A (110) film of VPtSi (about 8 Å thick (on the ordered crystal's own axes), with Zr for the outermost Si) was studied in PBEsol, where its work function Φ equals 3.81 eV.